Calculated properties

| Crystal | Space group | Case | Theory | Remark | Result | measured |
|---|---|---|---|---|---|---|
| Ag4WS5 | I-4 | - | r2SCAN+rVV10 | - | theoretical density 5.84 g/cc; E_hull (compound itself excluded from the hull) 115 meV/atom; cohesive energy (E_coh) 3.88 eV/atom | - |
| BaAl2HfO6 | C2/c | - | DFT-r2SCAN | - | volume 14 Å^3/atom | - |
| Cu2Mg10Zn13Te24 | Pm | - | DFT-r2SCAN | - | shear modulus μ 19 GPa; Young's modulus (Y) 49 GPa | - |
| SnV2I6 | P-3m1 | - | r2SCAN+rVV10 | the magnetic order is undecided | magnetic moment 0.7 Bohr magnetons per atom | - |
| CdAl2Te4 | Pc | - | r2SCAN+rVV10 | - | theoretical density 4.96 g/cc; E_hull (compound itself excluded from the hull) 5 meV/atom; cohesive energy (E_coh) 3.22 eV/atom | CdAl2Te4 (defect chalcopyrite, I-4): density 5.1 g/cm³ (structure assignment uncertain) |
| Cs3MgI5 | I4/mcm | (102) surface plane | r2SCAN+rVV10 | - | surface energy γ 0.2 J/m^2 | - |
| LiCu2SbS4 | I-4 | (123) surface | r2SCAN+rVV10 | may be polar | surface energy γ 0.6 J/m^2 | - |
| HgZn2Si3As6 | Pna21 | - | DD-RSH-CAM with r2SCAN's spin-orbit coupling | - | computed bandgap energy 1.6 eV | - |
| Ta2CTe2 | P-3m1 | - | rev-vdW-DF2 | - | heat of formation -0.5 eV/atom | - |
| Ni2Cu5Sn6Bi2 | P-3m1 | - | DFT-r2SCAN | - | volume 19 Å^3/atom | - |
| PbY2O2 | I4/mmm | (001) surface plane | DFT-r2SCAN | - | surface energy γ 1.2 J/m^2 | - |
| TlGaO2 | R32 | - | a fit to the RPA's screening (on r2SCAN's bands) | - | inverse screening radius 1.30 Å⁻¹ | - |
| Be7O6S | R3 | - | r2SCAN with spin-orbit coupling | - | VB-edge spin splitting Δv from r2SCAN 1 meV; r2SCAN spin splitting at the conduction band minimum 0.000 meV; linear-in-k spin-splitting parameter of the conduction band edge from r²SCAN 0.00 eV Å; Rashba contribution to the spin texture at the conduction band edge (r2SCAN) 0.00 %; valence-band-edge valley splitting calculated with r²SCAN 1 meV | - |
| wurtzite cadmium monosulfide | P63mc | - | r2SCAN+rVV10 | - | theoretical density 4.79 g/cc; E_hull (compound itself excluded from the hull) -395 meV/atom; cohesive energy (E_coh) 2.99 eV/atom | density 4.82 g/cm³ (hexagonal, 298 K), cohesive energy 2.84 eV per atom (heats of formation) |
| LiNi2Ga3 | P4/mmm | - | DFT-r2SCAN | - | shear modulus μ 43 GPa; Young's modulus (Y) 114 GPa | - |
| Ba5Sb2P | C2/c | - | r2SCAN+rVV10 | - | theoretical density 4.70 g/cc; E_hull (compound itself excluded from the hull) 59 meV/atom; cohesive energy (E_coh) 3.73 eV/atom; DOS at EF 0.04 per eV per atom | - |
| PbMg2O4 | P4122 | - | DFT-r2SCAN | with spin-orbit coupling | E_hull (compound itself excluded from the hull) 31 meV/atom | - |
| NbCu2Au15In2 | Pm | - | DFT-HSE06 | - | theoretical density 16.29 g/cc; E_hull (compound itself excluded from the hull) 18 meV/atom | - |
| KBi(BO3)2 | R-3 | - | HSE06+D3 | - | magnetic moment 0.0 Bohr magnetons per atom | - |
| YPd5Bi2 | I4/mmm | - | r2SCAN, from the Fermi surface | - | average plasma frequency 3.99 eV | - |
| Si3SeS5 | C2/m | - | r2SCAN+rVV10 | - | heat of formation -0.7 eV/atom | - |
| Hg5Cd5Te2S8 | P21 | - | r2SCAN+rVV10 | - | heat of formation -0.5 eV/atom | - |
| lithium bismuthate | Pnna | - | DFT-r2SCAN | - | shear modulus μ 46 GPa; Young's modulus (Y) 117 GPa | - |
| Mg4NiO5 | Fdd2 | - | DFT-r2SCAN | - | heat of formation -2.5 eV/atom | - |
| Cs2HfO3 | P63/mcm | - | DFT-HSE06 | - | heat of formation -2.3 eV/atom | - |
| Bi3SbTeSe3S4 | Cm | (010) surface plane | r2SCAN+rVV10 | - | surface energy γ 0.5 J/m^2 | - |
| TlMo(PO4)3 | R-3 | (01-12) surface plane | DFT-r2SCAN | perhaps lowered by a distortion | surface energy γ 0.7 J/m^2 | - |
| Be3TaN3 | P-6m2 | (0001) surface plane | DFT-r2SCAN | - | surface energy γ 2.4 J/m^2 | - |
| Bi5Sc3O12 | I-43m | - | DFT-r2SCAN | - | theoretical density 7.52 g/cc; E_hull (compound itself excluded from the hull) 95 meV/atom; cohesive energy (E_coh) 5.03 eV/atom | - |
| Ni2SiP | Pbca | - | DFT-r2SCAN | - | heat of formation -0.5 eV/atom | - |
| KBa4Sr3Bi3Te3 | P21/m | - | r2SCAN+rVV10 | - | volume 42 Å^3/atom | - |
| Ti3Ir2Au2 | I4/mmm | - | DFT-r2SCAN | - | volume 16 Å^3/atom | - |